compound, space group, case, functional, largest shift of a host atom [Å]
monoclinic TaAs2 (tantalum diarsenide), "C2/m, monoclinic", "neutral O interstitial (O_{i}), 36-atom cell", DFT-r2SCAN, 0.521
rhombohedral CsSrF3 (cesium strontium fluoride), "R-3c, rhombohedral", "neutral Li interstitial (Li_{i}), 30-atom cell", DFT-r2SCAN, 1.171
Ni3InSnSe2, R-3m, "neutral Se interstitial, 28-atom cell", DFT-r2SCAN, 1.636
tetragonal La2Au4Ga3Sb, "P-4m2, tetragonal", "neutral native Ga interstitial (Ga_{i}), 30-atom cell", DFT-r2SCAN, 1.151
triclinic Ca9In4N, "P-1, triclinic", "neutral native N interstitial (N_{i}), 28-atom cell", DFT-r2SCAN, 0.364
rhombohedral Cs2SnHgBr6, "R-3, rhombohedral", "neutral native Br interstitial (Br_{i}), 30-atom cell", DFT-PBEsol, 2.272
orthorhombic KSnBr3 (potassium tin tribromide), "Cmcm, orthorhombic", "neutral Sn-on-Br antisite defect (Sn_{Br}) (next to 2 Sn), 30-atom cell", DFT-r2SCAN, 1.122
rhombohedral Ti2TaNbC3, "R3m, rhombohedral", "neutral native Nb interstitial (Nb_{i}), 28-atom cell", DFT-r2SCAN, 2.013